When Sc₅Cu₂Bi in I4/mcm is calculated with r2SCAN, the calculated energy gap is 0.0 eV. When Hf₂ZrFeCu₂Al₃ in Amm2 is calculated with r2SCAN, the N(EF) is 0.69 per eV per atom. When Fr₂LiPuI₆ in Fm-3m is calculated with r2SCAN+U, the opposite-spin valence band edge below the VBM is 0.20 eV and the E_CBM(opposite spin) − E_CBM is 1.77 eV. We ran r2SCAN on Ca₂IrSi in Amm2 and found that its interband imaginary permittivity ε″ at 0.5 eV is 40, its interband imaginary permittivity ε″ at 0.75 eV is 17, its interband imaginary permittivity ε″ at 1 eV is 17, its interband imaginary permittivity ε″ at 1.25 eV is 15, its interband imaginary permittivity ε″ at 1.5 eV is 12 and its interband imaginary permittivity ε″ at 2 eV is 17.